Computed values

1. Sr2Mg4Sn3Ge (space group C222): DFT-PBEsol lattice parameter along the a axis 6.630 Å, b lattice parameter 6.642 Å, lattice parameter c 11.98 Å